Compound; Symmetry; Functional; Volume [Å³/atom]
TlWSbO6; Ima2; DFT (r2SCAN); 15.2